We ran HSE06 on r²SCAN+rVV10 geometries on an α-In2Se3-type In2Se2Te monolayer ordered Se-In-Te-In-Se upward (polar start, lower cation fourfold and upper cation sixfold coordinated, relaxed) (remark: not checked against measurements; another form is lower than the polar one) and found that its valence band maximum at the Γ point with respect to the top-surface vacuum level is -6.082 eV and its CBM energy at the Γ point referenced to the top-surface vacuum level is -5.484 eV.

When polar orthorhombic HfO2 whose cation sites are 3.12% La and 3.12% Y, with 1.56% of the O sites vacant to compensate (relaxed lattice parameters and positions (zero stress), one Hf30LaYO63 SQS, no configurational averaging) is calculated with r²SCAN+rVV10, the average effective coordination number of La is 6.3, the d_mean(La), bond length is 2.398 Å, the average effective coordination number of Hf is 6.7, the d_mean(Hf), bond length is 2.129 Å, the average effective coordination number of Y is 6.8 and the d_mean(Y), bond length is 2.263 Å.

When monoclinic (P21/c) HfO2 with Mg on 6.25% of the cation sites and Nb on 12.5% of the cation sites (stress-free, one quasi-random Hf26Nb4Mg2O64 cell) is calculated with DFT-HSE06, the mean strain-clamped static permittivity, electronic plus ionic is 18.6, the lowest principal low-frequency permittivity at constant strain, electronic plus ionic is 15.5, the intermediate principal value of the clamped static dielectric tensor is 19.2 and the largest principal static dielectric constant at fixed strain is 21.1.

When a vacancy of As in cubic BAs (space group F-43m) (net spin 0 μB at charge +1 and 1 μB at charge 0) is calculated with DFT-HSE06 (remark: the same atoms are lower as another defect; such energies were too low in their lab check), the vertical PL energy, conduction band electron captured by the defect at q = +1 is 0.90 eV, the vertical absorption energy for exciting an electron from the defect at charge 0 to the conduction band is 1.03 eV, the vertical photoluminescence energy for hole capture at charge 0 is 0.79 eV and the vertical excitation energy from the VBM to the defect level, initial charge state +1 is 0.93 eV.

We ran LAK on r²SCAN geometries on an O atom (bonded to 4 Zn; 3.88 Å from the defect) at interstitial H (charge +1; as a hydroxyl; nearest metals Zn at 2.3 Å, Zn at 2.4 Å, Ga at 2.6 Å, Zn at 2.7 Å and Zn at 3.1 Å) in amorphous GaZnO_x (Ga/Zn = 1/2) (remark: such values missed their lab check; a learned potential made the glass; includes a lasting rearrangement of the glass) and found that its NQCC C_Q for ¹⁷O is -2.52 MHz.

We ran RPBE//r²SCAN+rVV10 on the ligand transfer F* + CH3COOH → CH3COO* + HF, which hands CH3COO to a top Hf atom (originally bonded to 5 F and 3 O) on fluorinated m-HfO2(-111), F areal density 18.3 × 10¹⁴ cm⁻² (1.31 nm² surface cell) (remark: not checked against measurements; the starting site has a lower form; the surface is metastable, as it has a lower form) and found that its E_ads before reaction (negative = bound) is -0.30 eV.

We ran HSE06//r²SCAN+rVV10 on a rearranged form of bare monoclinic ZrO2(001), after adsorbing 0.9 HCl per nm² (1.07 nm² cell) and found that its ΔE_vac vs. the unmodified surface (referenced to the potential deep in the slab) is -0.26 eV.

When an In atom (neighbours O at 2.07, 2.09, 2.11 and 2.12 Å; nearest metal In at 3.11 Å; 2.48 Å from the defect) at an O vacancy (charge +2; the missing O was bonded to 3 In; nearest metals In at 2.5 Å, In at 2.6 Å, In at 2.9 Å, Ga at 3.1 Å and In at 3.2 Å) in amorphous In-Ga oxide (In:Ga = 3:1) is calculated with LAK on r²SCAN geometries (remark: such values missed their lab check, which had only other elements; a learned potential made the glass; includes a lasting rearrangement of the glass), the ¹¹⁵In C_Q is -238 MHz and the EFG asymmetry parameter η is 0.72.

We ran LC-ωPBE-D3(BJ)/SMD//B3LYP-D4 on the cleavage of the Si–O bond by HF in water for the SiF3-OSiH3 cluster model of SiO2 (explicit solvation by 2 further H2O, 1 mol dm⁻³ etchant, by an associative mechanism) (remark: this method missed its lab check; the change with temperature is unreliable) and found that its log10 of the per-bond transition state theory rate in s⁻¹ at 80 °C in 1 M etchant is 3.9.

We ran LAK on r²SCAN geometries on an O atom (bonded to 3 In; 3.08 Å from the defect) at an O vacancy (charge 0; the missing O was bonded to 1 In and 2 Ga; nearest metals In at 1.4 Å, Ga at 1.8 Å, Ga at 2.3 Å, In at 3.5 Å and In at 3.5 Å) in non-crystalline In–Ga–Zn oxide with [In]:[Ga]:[Zn] = 3:1:1 (remark: such values missed their lab check; a learned potential made the glass; it may ionize in a larger cell) and found that its NQCC C_Q for ¹⁷O is 3.41 MHz.

We ran RPBE + defect scattering theory on one extra Si atom in CoSi (cobalt monosilicide) (space group P213) (Co-site kick-out, with the displaced Co kept in the cell) (remark: not checked against measurements; only the initial slope, as a whole at.% may add far less; may not be converged with the cell's size; less reliable, as a host atom has left its site) and found that its Δρ_0/c in the dilute limit is 1470 μΩ cm per at.%.

When the reaction Al(CH3CH(CH2)CH3)I* → Al(CH3CH(CH2)CH3)* + I* on Al-terminated D023-ZrAl3(110) is calculated with RPBE//rev-vdW-DF2 (remark: the top lies below the separated reactants or products), the activation energy from the adsorbed reactant is -0.02 eV.

When an O atom (neighbours Ga at 1.84 Å (which has 4 O), Ga at 1.87 Å (4 O), Zn at 2.00 Å (4 O), In at 2.34 Å (5 O)) in amorphous In-Ga-Zn oxide (In:Ga:Zn = 1:4:1) (defect-free, quenched sample 5, 1 eV broadening, energy scale calibrated to ZnO's measured peak) is calculated with r²SCAN with half a core hole (remark: such values missed their lab check; a learned potential made the glass), the oxygen K-edge photoabsorption onset (defined by σ reaching 0.25 Mb) is 532.92 eV, the O K-edge XAS intensity-weighted average energy (IWAE, 528–548 eV) is 539.34 eV, the energy position of peak 1 of 2 in the O K-edge X-ray absorption near-edge structure is 535.9 eV and the absorption peak position E_peak at the O K edge (peak 2 of 2) is 538.0 eV.

When an O atom (bonded to 3 In; 3.10 Å from the defect) at interstitial H (charge -1; as a hydroxyl; nearest metals In at 2.6 Å, In at 2.7 Å, In at 2.7 Å, In at 3.0 Å and In at 3.1 Å) in amorphous InZnO_x (In/Zn = 5/1) is calculated with LAK on r²SCAN geometries (remark: such values missed their lab check; a learned potential made the glass; it may ionize in a larger cell; metals trap two of the electrons, and in HSE06 such forms are almost never as stable as charge +1; includes a lasting rearrangement of the glass), the NQCC C_Q for ¹⁷O is 6.02 MHz.

When Co (cobalt metal) (space group Fm-3m) (under [111] uniaxial tensile stress) is calculated with DFT-PBEsol (remark: past the first instability in PBEsol), the transverse strain ε_[1-10] under an applied tensile strain of 12.5% is -1.9 %, the transverse strain ε_[1-10] under an applied tensile strain of 15% is -2.1 %, the transverse strain ε_[1-10] under an applied tensile strain of 17.5% is -2.4 %, the transverse strain ε_[1-10] under an applied tensile strain of 20% is -2.6 %, the transverse strain ε_[1-10] under an applied tensile strain of 22.5% is -2.8 % and the transverse strain ε_[1-10] under an applied tensile strain of 25% is -2.9 %.

When Ru(CO)3 + H2S → RuH(SH)(CO)3 (gas phase, oxidative addition) is calculated with ωB97X-D3(BJ), the distance in the product between the formerly bonded S and H atoms is 3.28 Å, the S–H Mayer bond order in the product (broken bond) is 0.00, the product Ru-S bond length (bond formed by the reaction) is 2.31 Å, the Mayer bond index for the Ru-S bond formed in the product is 1.01, the product Ru-H bond length (bond formed by the reaction) is 1.55 Å and the Mayer bond index for the Ru-H bond formed in the product is 0.91.

We ran ωB97M-V/SMD//B3LYP-D4 on the first saddle point along the reaction coordinate for Zr–O cleavage by HF2⁻ in water (ZrO2 modeled as a Zr(OH)3-OZr(OH)3 cluster) (2 further explicit waters, etchant at 1 mol/L, a path on which the metal first binds the new group; at this point: Zr-F forms) and found that its bond order (Wiberg) of the Zr–O linkage to the departing fragment is 0.94, its IAO net charge q(Zr) of the central atom is 1.81 e, its leaving O atom charge (IAO) is -0.82 e and its Zr-F Wiberg bond order (forming bond) is 0.05.

We ran DFT-r2SCAN on an O vacancy near the interface of nitrided SiO2 on 4H-SiC(11-20) (0.6 Å into the amorphous SiO2 from interface 1, at a site bonded to 2 Si, Fermi level at the VBM of 4H-SiC, against O2 molecules) (remark: one site in one model; not checked against measurements) and found that its formation energy of the defect with charge q = +2 is 6.30 eV, its formation energy of the defect with charge q = +1 is 6.17 eV, its formation energy of the defect with charge q = 0 is 6.03 eV and its formation energy of the defect with charge q = -1 is 10.27 eV.

We ran DFT-r2SCAN on V migration by the vacancy mechanism in CuAl2 (space group I4/mcm) (on Al's site, paired with a vacancy of Al) (remark: not checked against measurements) and found that its impurity–vacancy binding energy (positive if attractive) is 0.59 eV.

When a Ga atom (bonded to 5 O; 3.62 Å from the defect) at an O vacancy with one H 3.0 Å away (charge -1; as H on metal; the missing O was bonded to 3 Ga; the metals nearest to the vacant site are Ga at 1.0 Å, Ga at 1.8 Å, Ga at 2.5 Å, Ga at 3.0 Å and Ga at 3.2 Å) in amorphous Ga2O3 is calculated with DFT-r2SCAN (remark: such values missed their lab check; a learned potential made the glass; metals trap two of the electrons; includes a lasting rearrangement of the glass; the sign means little, as η is near 1), the nuclear quadrupole coupling constant C_Q of ⁷¹Ga is 12.4 MHz and the EFG asymmetry parameter η is 0.92.

We ran r²SCAN+SOC on Pd2In (space group Pnma) (remark: not checked against measurements) and found that its ballistic conductance per unit area across the (111) plane is 0.585 ×10¹⁵ S/m² and its average Sharvin conductance per unit area over all plane orientations is 0.577 ×10¹⁵ S/m².

When diamond(100)-2×1 with two H per dimer (one per atom) and an adsorbed HCl coverage of 4.0 nm⁻² (1.01 nm² surface cell) is calculated with rev-vdW-DF2//r²SCAN+rVV10 (remark: a rebuilt layer, which a real surface needn't reach; r2SCAN+rVV10 missed its lab check on level shifts), the ΔE_vac vs. the unmodified surface (referenced to the potential deep in the slab) is 0.69 eV.

When Si2H6 adsorbed on bare InP(110) (coverage 0.68 per nm², intact) is calculated with r²SCAN+rVV10, the surface distortion energy is 0.02 eV, the ΔE_def of the adsorbate is 0.06 eV, the interaction energy between the distorted adsorbate and distorted surface is -0.71 eV and the nonlocal correlation contribution to the adsorption energy (dispersion) is -0.27 eV.

We ran r²SCAN+rVV10//rev-vdW-DF2 on the reaction N2O* → N2* + O* on Ru(0001) precovered with 2.0 CH2CHCHCH2 per nm² (1.02 nm² cell) (remark: the same calculation in rev-vdW-DF2 missed its lab check on clean surfaces' barriers) and found that its activation energy from the adsorbed reactant is 0.21 eV, its E_TS − E(separately adsorbed products) is 2.99 eV and its E_TS relative to the gas-phase reactant is -1.46 eV.

When the reaction Si3H8* → SiH3SiH2* + SiH3* on Si-terminated tetragonal WSi2(112) precovered with 6.4 Br per nm² (1.24 nm² cell) is calculated with r²SCAN+rVV10//rev-vdW-DF2 (remark: the same calculation in rev-vdW-DF2 missed its lab check on clean surfaces' barriers; the surface itself rearranges; the layer has a lower arrangement that the search missed; the layer rearranges into a higher form than its reference, and a lower one may exist; DFT didn't follow the whole path), the activation energy from the adsorbed reactant is 1.69 eV.

We ran DFT-HSE06 on vacant Ga site near the interface of pseudomorphic Al0.25Ga0.75N on GaN(0001) (3.5 Å into Al0.25Ga0.75N from interface 2, N-face GaN (000-1) / Al0.25Ga0.75N, 4-fold N coordination) (remark: one site in one model; the defect moves or rebonds away from this site; this method missed its lab check) and found that its 14N isotropic hyperfine interaction at the main spin-bearing atom, charge state +4 is 30.9 MHz.

When a freestanding ZrO2 membrane with (001) faces and 6 cation layers, derived from the monoclinic P21/c polymorph (2×1 cell, bare, 1 Al on Zr sites and 1 F on O sites per 54 Å² cell, dopants in the middle layers) is calculated with r²SCAN+rVV10 (remark: not checked against measurements), the mean doping-induced bond-vector change in cation layer 1 from the surface, averaged over both faces is 0.06 Å, the mean doping-induced bond-vector change in cation layer 2 from the surface, averaged over both faces is 0.09 Å and the mean doping-induced bond-vector change in cation layer 3 from the surface, averaged over both faces is 0.15 Å.

We ran DFT-r2SCAN on a Ti atom (bonded to 1 O at 1.92 Å and 4 N at 2.00 to 2.29 Å; bonded to the added N; in the electrode's outer plane that the polarization points away from) at interstitial N (1.4 Å outside the electrode's outer plane that the polarization points away from) in a stack of orthorhombic Hf0.5Zr0.5O2 sandwiched between two TiN(111) electrodes with 5.6 extra O/nm² (remark: one small model of the interface; the oxide has a head-to-head domain wall; includes a wider rearrangement of the stack; atoms move off their sites) and found that its Bader charge on Ti in the ground state is 1.78 e.

When the complexation reaction [Mn(H2O)6]³⁺ + C4H4O6²⁻ = [Mn(C4H4O6)(H2O)4]⁺ + 2 H2O in water (ligand, in any protonation state: L-tartrate) is calculated with PBE0-D3(BJ)/SMD//B3LYP-D4 with no outer waters (remark: the same calculation in ωB97M-V/SMD missed its lab check; the method's mean absolute error on like measurements is 10.0 log units), the log K for binding at 25 °C is 30.2.

When the reaction F* + H* → HF(g) (recombinative desorption) at facing atoms of two dimer rows (Ge-F and Ge-H) on Ge(001) 2×1 surface without co-adsorbates (2.56 nm² surface cell) is calculated with transition-state theory on r²SCAN+rVV10 (remark: this method missed its lab check on barriers), the log₁₀ of the first-order rate constant for barrier crossing at 300 °C, in s⁻¹ is -1.7, the log₁₀ of the first-order rate constant for barrier crossing at 400 °C, in s⁻¹ is 0.5 and the log₁₀ of the first-order rate constant for barrier crossing at 500 °C, in s⁻¹ is 2.2.

When interstitial In in zinc-blende AlAs (space group F-43m) (in the lowest form on its migration path) is calculated with DFT-r2SCAN (remark: a rival form or path lies close; not checked against measurements), the relaxation volume (charge state +1, electron reservoir at the VBM) is 24.9 Å3 and the V_rel (q = +1, E_F = CBM) is 21.8 Å3.

When Mo_In–V_In in bixbyite indium sesquioxide (space group Ia-3) (on In bonded to 6 O at 2.19 Å on average and In bonded to 6 O at 2.19 Å on average, magnetization 0 μB per cell at charge +2 and 1 μB per cell at charge +1, not the lowest-energy form at charge +1) is calculated with DD-r²SCAN (remark: one charge is never the lowest (negative U); such barriers missed their lab check, and real ones can be far lower), the electron capture barrier E_b (classical, CCD, initial charge state q = +2) is 0.00 eV and the Marcus activation energy for electron capture by the defect in charge state +2 is 0.00 eV.